Task: estimate the PBE result for Ga5N2P2As in #160.
Answer: energy of formation -0.2 eV per atom